First-principles data

orthorhombic HfNbTi2O8 [Pmmm], under biaxial strain of +2% in the (001) plane / LDA / computed E_gap: 0.00 eV